First-principles data

Holes in the valence band of CaZnSn in P6<sub>3</sub>/mmc, hexagonal was studied in HSE06 + SOC, where its largest ratio of power factor to scattering time at 300 K equals 4.8 ×10¹⁰ W/(m K² s), its largest ratio of power factor to scattering time at 600 K equals 15 ×10¹⁰ W/(m K² s) and its largest ratio of power factor to scattering time at 900 K equals 29 ×10¹⁰ W/(m K² s). Within HSE, holes in the valence band of rock-salt HoN is found to have a maximum power factor divided by relaxation time at 600 K with a Seebeck coefficient magnitude of at least 100 μV/K of 33 ×10¹⁰ W/(m K² s). Within HSE06 + SOC, electron carriers in CaPtF<sub>6</sub> in R-3, rhombohedral (remark: The electrons are so heavy that they may hop rather than move in bands, which the calculation assumes) is found to have a largest ratio of power factor to scattering time at 300 K of 21 ×10¹⁰ W/(m K² s), a largest ratio of power factor to scattering time at 600 K of 20 ×10¹⁰ W/(m K² s) and a largest ratio of power factor to scattering time at 900 K of 17 ×10¹⁰ W/(m K² s). Holes in the valence band of K<sub>3</sub>NaP<sub>2</sub>O<sub>6</sub>F<sub>2</sub> in P-3m1, trigonal was studied in r2SCAN + SOC, where its largest ratio of power factor to scattering time at 300 K equals 9.2 ×10¹⁰ W/(m K² s), its largest ratio of power factor to scattering time at 600 K equals 18 ×10¹⁰ W/(m K² s) and its largest ratio of power factor to scattering time at 900 K equals 19 ×10¹⁰ W/(m K² s). Holes in the valence band of LaCuZnP<sub>2</sub> in P3m1, trigonal was studied in r2SCAN + SOC (remark: The undoped crystal's own electrons and holes change the coefficient by 10 μV/K or more up to 10¹⁸ per cm³ at 300 K, up to 10¹⁹ at 600 K and up to 10²⁰ at 900 K, and the second set's often at heavier doping and lower temperature too. Those values, of which some even have their sign reversed, hang on the gap, and on giving electrons and holes the same relaxation time. r2SCAN usually makes a gap too narrow. HSE06 gives these bands a gap of 0.48 eV), where its largest ratio of power factor to scattering time at 300 K equals 7.5 ×10¹⁰ W/(m K² s), its largest ratio of power factor to scattering time at 600 K equals 28 ×10¹⁰ W/(m K² s) and its largest ratio of power factor to scattering time at 900 K equals 54 ×10¹⁰ W/(m K² s). Within r2SCAN + SOC, holes in the valence band of V<sub>2</sub>O<sub>5</sub> in C2/m, monoclinic is found to have a largest ratio of power factor to scattering time at 300 K of 24 ×10¹⁰ W/(m K² s), a largest ratio of power factor to scattering time at 600 K of 39 ×10¹⁰ W/(m K² s) and a largest ratio of power factor to scattering time at 900 K of 47 ×10¹⁰ W/(m K² s). Holes in the valence band of Sr<sub>6</sub>CdSn(BO<sub>3</sub>)<sub>6</sub> in R-3, rhombohedral was studied in HSE06 + SOC (remark: The holes are so heavy that they may hop rather than move in bands, which the calculation assumes), where its largest ratio of power factor to scattering time at 300 K equals 8.4 ×10¹⁰ W/(m K² s), its largest ratio of power factor to scattering time at 600 K equals 7.8 ×10¹⁰ W/(m K² s) and its largest ratio of power factor to scattering time at 900 K equals 6.9 ×10¹⁰ W/(m K² s). Within r2SCAN + SOC, holes in the valence band of Li<sub>2</sub>CdGeO<sub>4</sub> in Pmn2<sub>1</sub>, orthorhombic is found to have a largest ratio of power factor to scattering time at 300 K of 26 ×10¹⁰ W/(m K² s), a largest ratio of power factor to scattering time at 600 K of 34 ×10¹⁰ W/(m K² s) and a largest ratio of power factor to scattering time at 900 K of 33 ×10¹⁰ W/(m K² s).